Relaxed structures from a DFT study of an adlayer of dmap on Al-terminated NiAl(100)

They can include metastable forms and reference structures, such as a clean host or a free molecule. Learned potentials proposed many of the starting structures, and made any amorphous part.

A slab (Al48C25H60N5Ni36O5), relaxed in rev-vdW-DF2 with the first 48 atoms held:
179
Lattice="10.3862 0 0 -3.9947 9.5872 0 0 0 30" pbc="T T F"
Al 1.997 0.4 6
Al 5.992 1.198 6
Al -0.399 1.997 6
Al 3.595 2.796 6
Al 7.59 3.595 6
Al 1.198 4.394 6
Al 5.193 5.193 6
Al -1.198 5.992 6
Al 2.796 6.791 6
Al 6.791 7.59 6
Al 0.399 8.389 6
Al 4.394 9.188 6
Ni 0 0 7.44
Ni 3.995 0.799 7.44
Ni 7.989 1.598 7.44
Ni 1.598 2.397 7.44
Ni 5.593 3.196 7.44
Ni -0.799 3.995 7.44
Ni 3.196 4.794 7.44
Ni 7.19 5.593 7.44
Ni 0.799 6.392 7.44
Ni 4.794 7.19 7.44
Ni -1.598 7.989 7.44
Ni 2.397 8.788 7.44
Al 1.997 0.4 8.881
Al 5.992 1.198 8.881
Al -0.399 1.997 8.881
Al 3.595 2.796 8.881
Al 7.59 3.595 8.881
Al 1.198 4.394 8.881
Al 5.193 5.193 8.881
Al -1.198 5.992 8.881
Al 2.796 6.791 8.881
Al 6.791 7.59 8.881
Al 0.399 8.389 8.881
Al 4.394 9.188 8.881
Ni 0 0 10.321
Ni 3.995 0.799 10.321
Ni 7.989 1.598 10.321
Ni 1.598 2.397 10.321
Ni 5.593 3.196 10.321
Ni -0.799 3.995 10.321
Ni 3.196 4.794 10.321
Ni 7.19 5.593 10.321
Ni 0.799 6.392 10.321
Ni 4.794 7.19 10.321
Ni -1.598 7.989 10.321
Ni 2.397 8.788 10.321
Al 1.997 0.367 11.722
Al -0.41 2.013 11.731
Al 3.603 2.839 11.736
Al 0.396 8.387 11.717
Al 6.023 1.218 11.78
Al 7.577 3.618 11.759
Al 1.237 4.397 11.76
Al 5.197 5.21 11.834
Al -1.198 5.936 11.759
Al 2.812 6.789 11.794
Al 6.735 7.587 11.779
Al 4.384 9.16 11.777
Ni 4.069 0.886 13.204
Ni 8.053 1.614 13.177
Ni 1.519 2.299 13.194
Ni -1.624 7.833 13.151
Ni 2.381 8.779 13.239
Ni 10.292 0.099 13.278
Ni -0.732 3.97 13.307
Ni 7.169 5.608 13.345
Ni 0.8 6.383 13.267
Ni 5.606 3.194 13.388
Ni 3.313 5.006 13.452
Ni 4.675 7.19 13.509
Al 2.037 0.288 14.394
Al 3.493 2.862 14.399
Al 0.327 8.411 14.397
Al 7.647 3.571 14.492
Al 1.276 4.371 14.472
Al 6.766 7.671 14.54
Al 4.359 9.249 14.625
Al -1.177 5.986 14.707
Al 5.951 1.163 14.767
Al -0.277 2.025 14.819
Al 5.296 5.199 14.945
Al 2.653 6.842 14.942
O 7.325 0.445 15.938
H 3.061 1.76 16.419
O -1.009 6.325 16.436
O -0.169 1.97 16.595
O 5.52 4.881 16.693
O 2.607 6.92 16.732
H 1.712 0.08 16.789
N 5.074 1.251 16.76
H 4.184 3.161 16.796
H 7.925 3.994 16.771
H 0.799 4.784 16.828
H -0.166 9.121 16.795
C 3.92 2.112 17.015
H 1.588 8.801 17.029
H 8.3 1.832 17.108
C 7.5 1.09 17.214
H 6.261 2.873 17.205
H 7.483 6.251 17.216
H 4.863 7.417 17.262
C 0.765 9.488 17.257
C 6.203 1.82 17.511
H 2.397 4.422 17.549
C -1.886 5.931 17.485
H -0.894 4.013 17.586
C 8.485 4.427 17.623
C 1.152 0.278 17.723
C 0.64 1.707 17.73
H 1.51 2.385 17.688
C 1.468 4.991 17.68
H 0.796 7.003 17.699
C 1.754 6.475 17.793
H -3.66 9.134 17.752
H 3.943 5.225 17.944
C 5.027 5.381 17.94
H 3.434 8.694 17.918
H 3.623 2.039 18.074
C 5.294 6.864 18.102
C 7.862 0.053 18.243
H 6.365 7.066 18.165
H 0.606 9.541 18.346
H 4.947 9.503 18.343
H 7.976 4.091 18.534
H 1.827 0.079 18.565
H 5.983 1.774 18.593
H 0.963 4.637 18.592
H -1.473 7.727 18.572
H 9.187 2.054 18.832
C -1.444 6.646 18.779
H 5.911 3.629 18.948
H -0.401 6.385 18.99
H 4.855 7.224 19.041
C -0.129 2.055 19.055
H 7.458 0.308 19.233
C 5.607 4.655 19.185
C 2.352 6.763 19.209
H 2.895 7.712 19.202
H 0.121 3.094 19.358
H 3.143 3.488 19.439
H 6.504 5.204 19.504
H 3.087 5.989 19.456
H 0.311 8.524 19.808
N -2.241 6.357 19.985
H -3.259 8.21 20.042
H 2.191 1.299 20.148
N 0.081 1.151 20.192
H 4.405 2.507 20.268
C 3.823 3.462 20.302
H -1.258 4.528 20.333
N 4.675 4.628 20.324
N 1.393 6.793 20.332
C 0.926 8.136 20.628
H 8.424 1.151 20.736
C -2.683 7.543 20.697
H 1.767 8.848 20.809
C 1.352 1.403 20.85
C -1.591 5.415 20.888
H -1.842 8.125 21.133
C 9.411 1.311 21.188
H 3.211 3.433 21.212
H 1.383 2.429 21.28
H 2.236 5.174 21.374
H -0.704 5.843 21.393
C 1.982 6.226 21.539
H 7.048 7.256 21.535
H 0.298 8.121 21.531
C 5.356 4.705 21.604
H 1.503 0.685 21.67
H -0.969 2.323 21.654
H 8.083 5.082 21.659
H 5.939 5.63 21.663
H 6.044 3.843 21.78
H 2.907 6.758 21.858
H 9.549 0.569 21.99
H 4.613 4.711 22.418
H 1.256 6.283 22.365

A slab (Al48C30H72N6Ni36O6), relaxed in rev-vdW-DF2 with the first 48 atoms held:
198
Lattice="10.3862 0 0 -3.9947 9.5872 0 0 0 30" pbc="T T F"
Al 1.997 0.4 6
Al 5.992 1.198 6
Al -0.399 1.997 6
Al 3.595 2.796 6
Al 7.59 3.595 6
Al 1.198 4.394 6
Al 5.193 5.193 6
Al -1.198 5.992 6
Al 2.796 6.791 6
Al 6.791 7.59 6
Al 0.399 8.389 6
Al 4.394 9.188 6
Ni 0 0 7.44
Ni 3.995 0.799 7.44
Ni 7.989 1.598 7.44
Ni 1.598 2.397 7.44
Ni 5.593 3.196 7.44
Ni -0.799 3.995 7.44
Ni 3.196 4.794 7.44
Ni 7.19 5.593 7.44
Ni 0.799 6.392 7.44
Ni 4.794 7.19 7.44
Ni -1.598 7.989 7.44
Ni 2.397 8.788 7.44
Al 1.997 0.4 8.881
Al 5.992 1.198 8.881
Al -0.399 1.997 8.881
Al 3.595 2.796 8.881
Al 7.59 3.595 8.881
Al 1.198 4.394 8.881
Al 5.193 5.193 8.881
Al -1.198 5.992 8.881
Al 2.796 6.791 8.881
Al 6.791 7.59 8.881
Al 0.399 8.389 8.881
Al 4.394 9.188 8.881
Ni 0 0 10.321
Ni 3.995 0.799 10.321
Ni 7.989 1.598 10.321
Ni 1.598 2.397 10.321
Ni 5.593 3.196 10.321
Ni -0.799 3.995 10.321
Ni 3.196 4.794 10.321
Ni 7.19 5.593 10.321
Ni 0.799 6.392 10.321
Ni 4.794 7.19 10.321
Ni -1.598 7.989 10.321
Ni 2.397 8.788 10.321
Al 7.584 3.561 11.72
Al 1.216 4.401 11.743
Al 5.188 5.172 11.743
Al -1.153 5.968 11.75
Al 6.783 7.584 11.728
Al 4.379 9.211 11.715
Al 2.029 0.389 11.753
Al 5.989 1.235 11.802
Al -0.381 1.974 11.763
Al 3.599 2.83 11.789
Al 2.757 6.805 11.754
Al 0.378 8.424 11.755
Ni 7.241 5.555 13.115
Ni 4.725 7.193 13.095
Ni 1.627 2.392 13.236
Ni -0.772 3.901 13.248
Ni 8.044 1.574 13.294
Ni 3.21 4.88 13.338
Ni 0.83 6.457 13.286
Ni -1.686 7.814 13.3
Ni 2.35 8.858 13.285
Ni -3.974 9.563 13.252
Ni 4.074 1.006 13.38
Ni 5.504 3.215 13.42
Al 2.047 0.344 14.444
Al 7.596 3.571 14.424
Al 4.398 9.16 14.443
Al 1.195 4.414 14.469
Al 5.224 5.28 14.531
Al 6.697 7.511 14.549
Al 0.31 8.459 14.455
Al -0.279 1.937 14.742
Al -1.145 5.888 14.662
Al 6.022 1.239 14.838
Al 2.796 6.895 14.754
Al 3.474 2.9 14.887
O 5.85 6.43 15.879
H 7.49 4.245 16.316
O -1.137 5.812 16.436
O 0.024 1.954 16.504
H 8.7 2.915 16.546
O 3.027 7.326 16.485
H 1.018 8.282 16.521
O 5.915 1.348 16.632
O 2.981 3.261 16.572
H -3.22 8.928 16.563
H 5.048 9.159 16.617
H 3.818 0.034 16.748
H -2.334 7.364 16.708
H 5.818 3.816 16.826
H 1.743 4.939 16.768
H 7.974 1.013 16.852
C 8.181 3.749 17.022
H 2.234 1.031 17.127
H 4.383 4.721 17.112
H 7.231 5.773 17.216
C 6.161 5.942 17.213
H 0.748 6.38 17.159
C 0.601 9.028 17.233
C 8.764 0.4 17.302
C -2.673 8.252 17.261
C 5.425 4.648 17.42
C -1.175 4.798 17.434
H -0.205 4.283 17.456
C 1.569 5.747 17.497
H -1.76 8.767 17.54
C 5.763 0.327 17.633
C -0.418 1.222 17.649
H 2.638 9.26 17.572
C 2.813 6.556 17.677
H 4.366 2.528 17.843
H 7.531 3.334 17.79
H 3.668 5.902 17.81
H 0.371 0.536 17.948
C 3.291 2.715 17.863
H 4.963 7.533 17.933
H 0.151 8.427 18.029
C 2.54 1.434 18.096
H 4.359 9.502 18.189
C 5.871 7.013 18.26
H 1.27 5.246 18.418
N 6.963 7.95 18.44
H 5.461 4.336 18.469
H -2.248 6.226 18.617
H 3.134 0.705 18.651
H 1.643 1.617 18.685
H -0.047 3.009 18.825
C -1.389 5.569 18.771
C -0.65 2.099 18.91
H -0.514 6.229 18.851
C 5.811 1.016 19.04
H 6.8 1.506 19.046
H 8.681 2.412 18.973
H 3.334 4.62 19.012
C 2.756 7.355 18.999
H 3.46 8.187 18.98
H 5.064 1.814 19.125
C 2.987 3.594 19.11
H 1.765 7.792 19.121
H 1.893 3.629 19.249
H 5.646 6.526 19.218
H 7.196 3.625 19.568
H -1.723 7.823 19.707
C -2.765 8.173 19.712
H 5.502 9.099 19.7
H 0.238 8.36 19.892
H -2.756 9.241 19.989
N -1.519 4.864 20.057
N -0.264 1.45 20.171
H 1.219 5.553 20.214
N 3.089 6.534 20.188
N 5.764 0.199 20.28
N 3.613 3.035 20.331
C 7.525 4.373 20.296
H 6.794 5.207 20.296
H 4.857 4.731 20.381
H 3.639 0.32 20.536
C 9.325 0.275 20.459
H 8.245 0.486 20.491
H 7.095 7.623 20.504
C 0.475 9.185 20.574
H 4.883 7.495 20.745
H 2.01 1.736 20.794
C 1.926 6.035 20.895
C 4.494 3.946 21.046
H -0.452 6.446 20.988
H 0.111 3.302 21.101
H 6.929 1.697 21.222
C -1.198 5.689 21.226
C 3.917 7.216 21.172
C -0.375 2.348 21.314
C 2.711 2.421 21.286
H 7.479 3.909 21.291
H 1.405 6.843 21.444
H 5.629 9.458 21.438
C 6.14 0.977 21.462
H 5.348 3.412 21.48
H 8.958 2.557 21.59
H 2.226 5.285 21.642
H -2.086 6.218 21.627
H 3.434 8.126 21.578
H 0.505 8.759 21.589
H 2.125 3.182 21.844
H 5.294 1.537 21.894
H 3.977 4.446 21.891
H 3.282 1.857 22.041
H -0.806 5.052 22.04
H 4.111 6.533 22.014
H 6.522 0.301 22.248
H 0.105 1.874 22.186

A slab (Al48C30H72N6Ni36O6), relaxed in rev-vdW-DF2 with the first 48 atoms held:
198
Lattice="10.3862 0 0 -3.9947 9.5872 0 0 0 30" pbc="T T F"
Al 1.997 0.4 6
Al 5.992 1.198 6
Al -0.399 1.997 6
Al 3.595 2.796 6
Al 7.59 3.595 6
Al 1.198 4.394 6
Al 5.193 5.193 6
Al -1.198 5.992 6
Al 2.796 6.791 6
Al 6.791 7.59 6
Al 0.399 8.389 6
Al 4.394 9.188 6
Ni 0 0 7.44
Ni 3.995 0.799 7.44
Ni 7.989 1.598 7.44
Ni 1.598 2.397 7.44
Ni 5.593 3.196 7.44
Ni -0.799 3.995 7.44
Ni 3.196 4.794 7.44
Ni 7.19 5.593 7.44
Ni 0.799 6.392 7.44
Ni 4.794 7.19 7.44
Ni -1.598 7.989 7.44
Ni 2.397 8.788 7.44
Al 1.997 0.4 8.881
Al 5.992 1.198 8.881
Al -0.399 1.997 8.881
Al 3.595 2.796 8.881
Al 7.59 3.595 8.881
Al 1.198 4.394 8.881
Al 5.193 5.193 8.881
Al -1.198 5.992 8.881
Al 2.796 6.791 8.881
Al 6.791 7.59 8.881
Al 0.399 8.389 8.881
Al 4.394 9.188 8.881
Ni 0 0 10.321
Ni 3.995 0.799 10.321
Ni 7.989 1.598 10.321
Ni 1.598 2.397 10.321
Ni 5.593 3.196 10.321
Ni -0.799 3.995 10.321
Ni 3.196 4.794 10.321
Ni 7.19 5.593 10.321
Ni 0.799 6.392 10.321
Ni 4.794 7.19 10.321
Ni -1.598 7.989 10.321
Ni 2.397 8.788 10.321
Al 1.984 0.415 11.704
Al 6.027 1.19 11.722
Al 1.203 4.384 11.738
Al -1.205 5.972 11.744
Al 0.371 8.38 11.725
Al -0.37 2.007 11.78
Al 3.626 2.819 11.764
Al 7.606 3.604 11.788
Al 5.204 5.191 11.759
Al 2.813 6.764 11.752
Al 6.713 7.574 11.769
Al 4.371 9.204 11.777
Ni -1.736 7.973 13.085
Ni 4.037 0.826 13.206
Ni 1.678 2.431 13.213
Ni 0.824 6.372 13.161
Ni 8.176 1.735 13.349
Ni 5.649 3.185 13.273
Ni -0.804 4.006 13.336
Ni 3.222 4.805 13.339
Ni 4.71 7.179 13.304
Ni 2.291 8.609 13.28
Ni 6.348 9.581 13.322
Ni 7.221 5.588 13.359
Al 2.015 0.382 14.388
Al 6.088 1.129 14.373
Al 1.219 4.406 14.51
Al 5.213 5.182 14.516
Al -1.173 6.085 14.539
Al 0.263 8.353 14.505
Al 4.317 9.213 14.499
Al 3.657 2.774 14.704
Al -0.214 2.043 14.781
Al 7.603 3.548 14.839
Al 6.696 7.59 14.765
Al 2.74 6.797 14.851
O -0.639 7.385 15.86
H 5.735 0.709 16.329
H 5.99 4.793 16.432
H 3.996 0.325 16.523
O 0.169 2.596 16.45
O 3.74 2.807 16.471
H 4.556 5.992 16.454
O 6.552 7.546 16.547
O 7.328 3.387 16.603
O 2.654 7.21 16.599
H 1.689 0.266 16.716
H 8.226 1.005 16.701
H -0.125 4.774 16.708
H -1.799 5.386 16.683
C 4.872 0.755 17.028
C 5.371 5.505 17.016
C -0.824 5.464 17.2
C -0.344 6.889 17.195
H 0.04 0.158 17.34
H 2.508 4.67 17.347
H 0.736 6.952 17.303
C 1.017 0.619 17.527
C 4.555 2.172 17.454
H 1.935 2.547 17.451
H 5.492 2.737 17.531
C 0.939 2.115 17.576
C 6.321 6.576 17.553
C 7.958 1.343 17.716
H 9.016 3.183 17.701
H 4.898 4.846 17.747
H 5.18 0.088 17.835
C 7.985 2.863 17.773
H 7.263 6.055 17.791
H 6.965 0.961 17.948
C 2.87 6.723 17.931
H -0.752 8.82 17.957
H 3.938 6.615 18.08
H -2.11 7.717 18.055
H -1.015 5.061 18.192
C 2.279 5.351 18.182
C -1.025 7.791 18.203
H 1.202 5.361 18.347
H 8.668 0.866 18.401
H 1.424 0.213 18.458
H 3.008 8.699 18.676
H 3.021 1.452 18.794
C 3.825 2.204 18.811
H 4.999 7.838 18.792
C 0.36 2.593 18.94
H 3.331 3.174 18.895
H 0.234 3.678 18.88
H 7.294 4.538 18.936
C 5.954 7.292 18.895
H 1.385 7.99 18.885
C 2.46 7.793 18.962
H 6.717 8.071 19.002
H -0.632 2.175 19.086
C 7.358 3.453 19.077
H 2.739 4.934 19.086
H 6.331 3.073 19.204
H 5.097 4.643 19.512
N -0.626 7.584 19.598
H 6.222 0.649 19.693
H 0.619 9.522 19.662
H -0.339 5.477 19.799
H -2.036 6.035 19.845
N 4.664 2.039 19.992
H -1.176 9.578 20.016
C 5.223 0.711 20.13
C -1 6.285 20.128
N 6.048 6.451 20.097
H 0.345 0.366 20.233
N 1.141 2.317 20.168
H 8.292 1.147 20.255
C 5.045 5.407 20.291
H 4.027 5.826 20.349
N 2.806 7.463 20.349
N 8.109 3.253 20.352
C -1.29 8.573 20.427
H -2.36 8.371 20.505
H 1.22 6.137 20.622
H 4.363 8.851 20.556
H 1.637 4.301 20.653
C 0.682 1.154 20.915
C 7.966 1.936 20.931
C 1.096 3.454 21.079
H 3.603 3.464 21.109
H 7.464 5.125 21.06
C 3.56 8.395 21.143
H 5.302 0.446 21.192
H 6.927 1.75 21.244
C 4.067 2.483 21.239
H 5.27 4.89 21.227
H -0.933 6.315 21.224
C 1.828 6.827 21.195
H 0.056 3.764 21.3
H 6.218 8.221 21.307
C 7.702 4.14 21.438
C 6.324 7.132 21.369
H -0.866 8.564 21.446
H 1.496 0.76 21.542
H -0.148 1.391 21.597
H 3.302 1.79 21.641
H 2.949 9.196 21.599
H 7.337 6.915 21.748
H 1.154 7.55 21.706
H 8.57 1.88 21.848
H 4.86 2.578 22.002
H 1.582 3.188 22.03
H 6.81 3.754 21.979
H 2.352 6.256 21.988
H 4.011 7.852 21.987
H 5.625 6.789 22.144
H 8.517 4.209 22.181

A slab (Al48C30H72N6Ni36O6), relaxed in rev-vdW-DF2 with the first 48 atoms held:
198
Lattice="10.3862 0 0 -3.9947 9.5872 0 0 0 30" pbc="T T F"
Al 1.997 0.4 6
Al 5.992 1.198 6
Al -0.399 1.997 6
Al 3.595 2.796 6
Al 7.59 3.595 6
Al 1.198 4.394 6
Al 5.193 5.193 6
Al -1.198 5.992 6
Al 2.796 6.791 6
Al 6.791 7.59 6
Al 0.399 8.389 6
Al 4.394 9.188 6
Ni 0 0 7.44
Ni 3.995 0.799 7.44
Ni 7.989 1.598 7.44
Ni 1.598 2.397 7.44
Ni 5.593 3.196 7.44
Ni -0.799 3.995 7.44
Ni 3.196 4.794 7.44
Ni 7.19 5.593 7.44
Ni 0.799 6.392 7.44
Ni 4.794 7.19 7.44
Ni -1.598 7.989 7.44
Ni 2.397 8.788 7.44
Al 1.997 0.4 8.881
Al 5.992 1.198 8.881
Al -0.399 1.997 8.881
Al 3.595 2.796 8.881
Al 7.59 3.595 8.881
Al 1.198 4.394 8.881
Al 5.193 5.193 8.881
Al -1.198 5.992 8.881
Al 2.796 6.791 8.881
Al 6.791 7.59 8.881
Al 0.399 8.389 8.881
Al 4.394 9.188 8.881
Ni 0 0 10.321
Ni 3.995 0.799 10.321
Ni 7.989 1.598 10.321
Ni 1.598 2.397 10.321
Ni 5.593 3.196 10.321
Ni -0.799 3.995 10.321
Ni 3.196 4.794 10.321
Ni 7.19 5.593 10.321
Ni 0.799 6.392 10.321
Ni 4.794 7.19 10.321
Ni -1.598 7.989 10.321
Ni 2.397 8.788 10.321
Al 1.984 0.416 11.705
Al 6.028 1.191 11.722
Al 1.203 4.386 11.739
Al -1.205 5.974 11.744
Al 0.371 8.38 11.725
Al -0.37 2.008 11.781
Al 3.627 2.821 11.764
Al 7.607 3.605 11.789
Al 5.204 5.192 11.76
Al 2.814 6.764 11.753
Al 6.713 7.576 11.769
Al 4.371 9.205 11.778
Ni -1.736 7.976 13.085
Ni 4.037 0.828 13.207
Ni 1.678 2.434 13.213
Ni 0.825 6.373 13.163
Ni 5.65 3.187 13.274
Ni -0.803 4.01 13.336
Ni 3.221 4.807 13.342
Ni 4.711 7.182 13.305
Ni 2.293 8.612 13.277
Ni 6.349 9.584 13.324
Ni 8.176 1.739 13.353
Ni 7.222 5.592 13.362
Al 2.016 0.386 14.389
Al 6.088 1.131 14.373
Al 1.218 4.406 14.516
Al 5.213 5.185 14.517
Al -1.17 6.09 14.541
Al 0.266 8.357 14.503
Al 4.317 9.216 14.5
Al 3.659 2.777 14.705
Al -0.213 2.048 14.782
Al 7.604 3.554 14.84
Al 6.697 7.594 14.768
Al 2.741 6.801 14.852
O -0.636 7.395 15.859
H 5.758 0.731 16.336
O 0.183 2.624 16.444
H 5.998 4.807 16.445
H 4.018 0.338 16.516
O 3.748 2.818 16.471
H 4.562 6 16.461
O 7.334 3.398 16.604
O 2.655 7.227 16.597
O 6.551 7.56 16.551
H 1.702 0.291 16.723
H 8.218 1.015 16.706
H -0.129 4.793 16.714
H -1.802 5.405 16.691
C 4.889 0.771 17.028
C 5.377 5.518 17.027
C -0.827 5.483 17.206
C -0.345 6.907 17.197
H 0.045 0.186 17.328
H 2.51 4.689 17.342
H 0.735 6.97 17.308
C 1.021 0.644 17.527
C 4.566 2.187 17.454
H 1.944 2.57 17.454
H 5.501 2.755 17.53
C 0.947 2.14 17.575
C 6.323 6.593 17.561
C 7.966 1.358 17.724
H 9.024 3.199 17.698
H 5.195 0.103 17.834
C 7.994 2.879 17.774
H 4.904 4.861 17.761
H 7.266 6.076 17.801
C 2.872 6.74 17.929
H -0.749 8.845 17.947
H 6.977 0.978 17.974
H -2.11 7.747 18.047
H 3.941 6.635 18.078
H -1.015 5.082 18.2
C 2.284 5.367 18.18
C -1.026 7.818 18.198
H 1.207 5.376 18.349
H 8.686 0.883 18.4
H 1.415 0.238 18.462
H 3.006 8.715 18.675
H 3.028 1.473 18.792
C 3.836 2.22 18.811
H 4.998 7.855 18.799
C 0.367 2.62 18.939
H 3.347 3.193 18.896
H 0.236 3.703 18.878
H 7.309 4.558 18.937
C 5.955 7.312 18.901
H 1.385 8.004 18.885
C 2.459 7.808 18.961
H 6.715 8.095 19.004
H -0.623 2.198 19.088
C 7.37 3.472 19.078
H 2.748 4.949 19.08
H 6.341 3.095 19.204
H 5.114 4.658 19.533
N -0.632 7.618 19.595
H 6.227 0.652 19.701
H 0.621 9.534 19.66
H -0.343 5.513 19.802
H -2.04 6.069 19.848
H 2.816 0.027 20.008
N 4.675 2.05 19.992
C 5.225 0.719 20.132
C -1.005 6.321 20.129
N 6.052 6.475 20.106
N 1.151 2.347 20.166
H 0.33 0.406 20.251
H 8.29 1.161 20.255
C 5.052 5.43 20.303
H 4.032 5.845 20.349
N 2.805 7.478 20.348
N 8.119 3.268 20.354
C -1.299 8.61 20.418
H -2.37 8.412 20.488
H 1.665 4.331 20.637
H 1.211 6.163 20.628
H 4.369 8.859 20.551
C 0.682 1.195 20.925
C 7.964 1.951 20.931
C 1.117 3.49 21.069
H 3.622 3.483 21.108
H 7.478 5.143 21.06
C 3.567 8.406 21.141
H 5.299 0.452 21.194
H 6.922 1.771 21.235
C 4.08 2.499 21.239
H 5.272 4.923 21.247
H -0.937 6.354 21.225
C 1.823 6.852 21.197
H 0.079 3.811 21.291
H 6.226 8.246 21.315
C 7.715 4.158 21.439
C 6.336 7.157 21.376
H -0.883 8.6 21.441
H 1.494 0.795 21.55
H -0.14 1.449 21.611
H 3.31 1.811 21.641
H 2.961 9.209 21.601
H 7.352 6.943 21.748
H 1.154 7.581 21.706
H 8.561 1.889 21.851
H 4.873 2.59 22.002
H 1.602 3.228 22.021
H 6.822 3.776 21.981
H 2.344 6.281 21.991
H 4.019 7.859 21.981
H 8.531 4.226 22.18
H 5.643 6.813 22.156

A slab (Al48C30H72N6Ni36O6), relaxed in rev-vdW-DF2 with the first 48 atoms held:
198
Lattice="10.3862 0 0 -3.9947 9.5872 0 0 0 30" pbc="T T F"
Al 1.997 0.4 6
Al 5.992 1.198 6
Al -0.399 1.997 6
Al 3.595 2.796 6
Al 7.59 3.595 6
Al 1.198 4.394 6
Al 5.193 5.193 6
Al -1.198 5.992 6
Al 2.796 6.791 6
Al 6.791 7.59 6
Al 0.399 8.389 6
Al 4.394 9.188 6
Ni 0 0 7.44
Ni 3.995 0.799 7.44
Ni 7.989 1.598 7.44
Ni 1.598 2.397 7.44
Ni 5.593 3.196 7.44
Ni -0.799 3.995 7.44
Ni 3.196 4.794 7.44
Ni 7.19 5.593 7.44
Ni 0.799 6.392 7.44
Ni 4.794 7.19 7.44
Ni -1.598 7.989 7.44
Ni 2.397 8.788 7.44
Al 1.997 0.4 8.881
Al 5.992 1.198 8.881
Al -0.399 1.997 8.881
Al 3.595 2.796 8.881
Al 7.59 3.595 8.881
Al 1.198 4.394 8.881
Al 5.193 5.193 8.881
Al -1.198 5.992 8.881
Al 2.796 6.791 8.881
Al 6.791 7.59 8.881
Al 0.399 8.389 8.881
Al 4.394 9.188 8.881
Ni 0 0 10.321
Ni 3.995 0.799 10.321
Ni 7.989 1.598 10.321
Ni 1.598 2.397 10.321
Ni 5.593 3.196 10.321
Ni -0.799 3.995 10.321
Ni 3.196 4.794 10.321
Ni 7.19 5.593 10.321
Ni 0.799 6.392 10.321
Ni 4.794 7.19 10.321
Ni -1.598 7.989 10.321
Ni 2.397 8.788 10.321
Al 7.585 3.561 11.719
Al 1.217 4.402 11.741
Al 5.189 5.173 11.742
Al -1.153 5.969 11.748
Al 6.784 7.584 11.726
Al 4.379 9.211 11.714
Al 2.03 0.389 11.751
Al 5.99 1.234 11.8
Al -0.381 1.973 11.761
Al 3.6 2.83 11.787
Al 2.757 6.805 11.752
Al 0.378 8.424 11.753
Ni 7.242 5.555 13.113
Ni 4.726 7.193 13.093
Ni 1.628 2.393 13.233
Ni -0.771 3.902 13.244
Ni -3.973 9.562 13.249
Ni 8.045 1.575 13.291
Ni 3.211 4.879 13.334
Ni 0.831 6.458 13.283
Ni -1.685 7.815 13.297
Ni 2.35 8.857 13.281
Ni 4.075 1.005 13.377
Ni 5.506 3.215 13.416
Al 2.049 0.346 14.441
Al 7.598 3.571 14.421
Al 4.399 9.16 14.44
Al 1.197 4.414 14.465
Al 5.225 5.28 14.528
Al 6.698 7.511 14.546
Al 0.311 8.459 14.453
Al -0.277 1.937 14.735
Al -1.143 5.888 14.657
Al 2.797 6.894 14.747
Al 6.024 1.239 14.831
Al 3.477 2.9 14.882
O 5.853 6.429 15.876
H 7.493 4.244 16.312
O -1.133 5.81 16.431
O 0.03 1.954 16.497
H 8.707 2.913 16.537
O 3.03 7.326 16.477
H 1.025 8.279 16.516
O 5.92 1.349 16.626
O 2.987 3.262 16.567
H -3.218 8.924 16.555
H 5.053 9.156 16.613
H 3.825 0.031 16.741
H -2.327 7.362 16.699
H 7.981 1.012 16.845
H 5.825 3.814 16.825
H 1.749 4.939 16.759
C 8.187 3.746 17.014
H 2.242 1.032 17.119
H 4.39 4.719 17.108
H 7.237 5.771 17.208
C 6.168 5.94 17.209
H 0.753 6.379 17.154
C 0.607 9.025 17.226
C 8.77 0.399 17.296
C -2.667 8.251 17.251
H -0.199 4.28 17.447
C 5.432 4.647 17.417
C -1.169 4.794 17.427
C 1.574 5.745 17.49
H -1.755 8.769 17.527
C 5.77 0.326 17.625
C -0.411 1.221 17.641
H 2.644 9.259 17.562
C 2.818 6.555 17.669
H 4.373 2.527 17.836
H 7.539 3.328 17.783
H 3.674 5.903 17.801
H 0.377 0.534 17.94
C 3.298 2.714 17.857
H 4.971 7.531 17.932
H 0.156 8.427 18.023
C 2.547 1.433 18.089
H 4.364 9.505 18.184
C 5.88 7.011 18.256
H 1.277 5.242 18.41
N 6.973 7.949 18.433
H 5.467 4.337 18.467
H 3.142 0.704 18.642
H -2.24 6.223 18.61
H 1.651 1.616 18.678
H -0.039 3.008 18.817
C -1.382 5.565 18.765
H -0.506 6.223 18.844
C -0.642 2.097 18.903
C 5.819 1.014 19.032
H 6.808 1.504 19.037
H 8.689 2.411 18.967
H 3.341 4.619 19.005
C 2.762 7.354 18.991
H 3.466 8.187 18.971
H 5.072 1.814 19.116
C 2.995 3.593 19.105
H 1.771 7.792 19.112
H 1.901 3.628 19.244
H 5.658 6.524 19.214
H 7.199 3.626 19.558
H -1.712 7.819 19.697
C -2.752 8.171 19.704
H 5.513 9.097 19.691
H 0.245 8.36 19.886
N -1.514 4.86 20.05
H -2.741 9.24 19.979
N -0.255 1.449 20.162
H 1.225 5.555 20.204
N 3.095 6.534 20.18
N 5.772 0.198 20.272
N 3.622 3.036 20.325
C 7.53 4.371 20.289
H 6.801 5.206 20.293
H 4.866 4.731 20.375
H 3.647 0.321 20.528
C 9.337 0.273 20.45
H 8.256 0.482 20.484
H 7.108 7.624 20.497
C 0.482 9.186 20.567
H 4.89 7.494 20.737
H 2.02 1.734 20.788
C 1.932 6.035 20.886
C 4.5 3.947 21.041
H -0.444 6.44 20.982
H 0.12 3.301 21.093
H 6.939 1.696 21.212
C -1.191 5.684 21.219
C 3.923 7.216 21.164
C -0.366 2.346 21.306
C 2.72 2.421 21.28
H 7.485 3.903 21.282
H 1.41 6.844 21.435
H 5.642 9.456 21.429
C 6.149 0.977 21.453
H 5.353 3.414 21.479
H 8.967 2.555 21.581
H 2.23 5.285 21.633
H -2.078 6.215 21.619
H 3.441 8.127 21.567
H 0.512 8.761 21.583
H 2.133 3.181 21.837
H 5.304 1.539 21.883
H 3.981 4.449 21.883
H 3.292 1.858 22.035
H -0.801 5.046 22.033
H 4.115 6.534 22.006
H 6.529 0.302 22.24
H 0.115 1.873 22.178
